Simulation summary

InBNP (space group P3m1), at 7.5 GPa / r2SCAN (remark: without LO-TO splitting) / highest-frequency Γ mode without LO–TO splitting: 958 cm⁻¹
In₂GaAlP₄ (space group I4̄) / PBEsol / average volume per atom: 22.6 Å3/atom
ZnGa4P4S (space group R3m) / r2SCAN / ΔEf: -0.61 eV atom⁻¹
Li₂Ga₂Se₃Te (space group C2), under biaxial strain of +2% in the (010) plane / r2SCAN / cell length a: 12.74 Å / unit-cell edge length b: 5.813 Å / lattice constant c: 6.184 Å / calculated density: 4.240 g/cm^3 / average distance from each atom to its closest neighbor: 2.488 Å / smallest first-neighbour distance of lithium: 2.561 Å
Sr2CoAuN (space group P4/mmm) / HSE06 / electronic DOS in a window of about ±0.2 eV centered on the Fermi energy: 0.388 states/eV per atom / G_VRH: 39.99 GPa / E_VRH: 101.5 GPa / C11: 122.3 GPa / C12: 28.25 GPa / C13: 30.40 GPa
FeRh₂In (space group R3̄m) / HSE06 (remark: not the ground state) / magnetization M: 0.00 μ_B/atom
BeZn₄S₃Se₂ (space group R3m) / r2SCAN (remark: without LO-TO splitting) / highest-frequency Γ mode without LO–TO splitting: 595 cm⁻¹
NiV (space group Pm3̄m), with the lattice vectors of MoV / PBEsol / electronic DOS in a window of about ±0.2 eV centered on the Fermi energy: 1.646 states/eV per atom / ⟨vF⟩: 2.661 10⁵ m/s / near-EF spin polarization: 21.87 % / largest local spin magnetic moment μ_spin: 1.352 μ_B